Calculations on a Ru substitutional on Si (Ru_Si) in 3C-SiC (neutral, 1e20 defects/cm³) with r²SCAN + T-matrix and Boltzmann transport (remark: this method missed its lab check) yield a mean phonon relaxation rate due to defect scattering at 2 THz of 0.73 ns⁻¹, a mean phonon relaxation rate due to defect scattering at 3 THz of 8.4 ns⁻¹, a mean phonon relaxation rate due to defect scattering at 4 THz of 230 ns⁻¹, a mean phonon relaxation rate due to defect scattering at 6 THz of 87 ns⁻¹, a mean phonon relaxation rate due to defect scattering at 8 THz of 66 ns⁻¹ and a mean phonon relaxation rate due to defect scattering at 12 THz of 73 ns⁻¹.